Calculated properties

Compound  Symmetry  System  Functional  Result
monoclinic HfO2  P21/c  S on O's site next to Ti on Hf's site, charge 0, on the O site with 4 Hf at 2.14 to 2.25 Å  r²SCAN  q_Bader(O) averaged over 2 atoms 3.7 Å from the defect center -1.33 e; net atomic charge from Bader analysis for one O atom 3.9 Å from the center of the defect -1.35 e
α-cristobalite SiO2(101) with 4.9 F per nm²  -  O atom (bonded to C and Al, and to Si of the surface) of intact adsorbed AlMe2(OiPr), coverage 0.61 per nm²  r2SCAN on r2SCAN+rVV10 geometries  ground-state Bader charge of O -1.44 e; q_Bader(O) with the core hole (hole charge included) -0.84 e; adsorbate Bader electron gain in the core-hole state (overstates charge transfer) 0.14